Formula  Case  Functional  Remark  Result
reaction step from Al(CH3)2* and MoO2Cl2* to Al(CH3)2Cl* and MoO2Cl* on the Mo(110) facet  -  optB88-vdW//rev-vdW-DF2  the same calculation in rev-vdW-DF2 missed its lab check; only an estimate, as no saddle converged  barrier height from the separately adsorbed reactants 0.31 eV
hcp Ru  ruthenium-vacancy-assisted migration of ruthenium-site molybdenum, path: the lowest for long-range travel  DFT (PBEsol)  -  activation energy for migration 2.45 eV
4H-SiC(11-20)/SiO2 interface structure  Si atom (bonded to 4 C at 1.83 to 1.89 Å; 2.7 Å from the defect's centre; 5.0 Å into the 4H-SiC from the interface) at interstitial C (charge +2; 7.3 Å into the 4H-SiC from the interface) in a stack  HSE06 ΔSCF  atoms' shifts narrowly missed their lab check; one small model of the interface; the frozen core made Si's shifts 12% too large in test molecules  Si 2p XPS chemical shift from the mean binding energy in the defect-free 4H-SiC interior 1.33 eV
interstitial O in amorphous In-Ga-Zn oxide (In:Ga:Zn = 10:1:1)  mean over sites, Fermi level at the conduction band minimum, against ½O2  HISS  a learned potential made the glass; not checked against measurements, and a related check on crystals missed  formation energy in charge state 0 0.82 eV; formation energy in charge state -2 -1.19 eV
gallium-doped Hf0.5Zr0.5O2, monoclinic P21/c polymorph, 6.25% cation-site substitution, 1.56% of O sites vacant as compensation  polar-phase (111) in-plane lattice, ε∥ = +2%, this phase in its lowest-energy epitaxial orientation, single quasirandom Hf15Zr15Ga2O63 supercell  r2SCAN+rVV10  -  mean Born effective charge on Ga atoms 3.49 e; mean Born effective charge on Hf atoms 5.16 e; mean Born effective charge on Zr atoms 5.25 e; mean Born effective charge on O atoms -2.59 e
amorphous InGaZnO4  Zn atom (bonded to 5 O; 2.25 Å from the defect) at interstitial H (charge +1; as a hydroxyl; nearest metals Zn at 2.2 Å, Ga at 2.3 Å, In at 2.4 Å, In at 2.6 Å and Zn at 2.7 Å)  DFT (r2SCAN)  not checked against measurements; a learned potential made the glass; without the cell's charged background, about 0.2 eV higher per unit of positive charge; with the core hole its sign may differ  initial-state contribution to the Zn 1s binding energy shift from the average over Zn atoms in the defect-free film 0.42 eV; Zn 1s BE shift (initial state only, same atom, defective minus pristine) 0.45 eV
Gd-doped tetragonal (P42/nmc) Hf0.5Zr0.5O2 with Gd on 12.5% of cation sites and compensating vacancies on 3.12% of O sites  polar-phase (001) in-plane lattice, ε∥ = +2%, this phase in its lowest-energy epitaxial orientation, single quasirandom Hf14Zr14Gd4O62 supercell  DFT-LDA  not checked against measurements; the tetragonal cell is distorted, and is tetragonal only on average  mean high-frequency relative permittivity 5.18
non-crystalline In–Ga–Zn oxide with [In]:[Ga]:[Zn] = 5:1:6  H atom (of a hydroxyl; nearest O at 1.018 and 1.52 Å; its O has Zn at 2.03 Å (which has 4 O), In at 2.16 Å (5 O)) at interstitial H (charge -1; as a hydroxyl; nearest metals Zn at 2.3 Å, In at 2.6 Å, In at 2.8 Å, Zn at 2.9 Å and In at 2.9 Å)  DFT (r2SCAN)  such values missed their lab check, which had only other elements; a learned potential made the glass; it may ionize in a larger cell; metals trap two of the electrons, and in HSE06 such forms are almost never as stable as charge +1  ²H quadrupole coupling C_Q (eQV_zz/h) 0.153 MHz; η (EFG) 0.02
hydroxylated m-HfO2(-111) with terminal and bridging OH coverages of 2.3 and 2.3 nm⁻²  Si atom (in SiH3; bonded to 3 H, and to 2 O of the surface) of reacted SiH3Cl (split into SiH3 (on Hf and O) and Cl (on Hf)), surface coverage 0.76 nm⁻²  r2SCAN ΔSCF on r2SCAN+rVV10 geometries  its lab check passed, but had no case like this; other products may be lower  silicon 2p3/2 ionisation energy referred to the adsorbate-free surface's vacuum level after calibration against a single measured line 106.64 eV
α-TeO2  niobium atom occupying a tellurium lattice site  G₀W₀@r2SCAN + r2SCAN relaxation energies  less sure for a partly filled d or f shell; the host's gap may be too narrow; not converged with the cell's size; not checked against measurements  transition level (+1/-1) above Ev 2.79 eV
Si(100)-(2×1) with two H per dimer, one on each dimer atom  reaction Si-H* + Hf(MeCp)2Me2 → Si-Hf(MeCp)2Me* + CH4 (Hf(MeCp)2Me2 = dimethylbis(methylcyclopentadienyl)hafnium), in-plane cell area 1.18 nm², pressure of the gas 10 Pa  transition-state theory on r2SCAN+rVV10  this method missed its lab check on sticking probabilities; crowded by its periodic images  Arrhenius activation energy referenced to the adsorbed state at 250 °C 1.04 eV; log10(A / s⁻¹) for the reaction from the adsorbed state at 250 °C 11.8; decadic logarithm of the rate coefficient in s⁻¹ for reaction out of the adsorbed state at 250 °C 1.7
wurtzite AlN co-doped with Zn (8.33% of cation sites) and Ge (8.33% of cation sites)  relaxed lattice parameters and positions (zero stress), one Al40Zn4Ge4N48 SQS, no configurational averaging  r2SCAN+rVV10  -  ECN(N) 3.9; d_mean(N), bond length 1.893 Å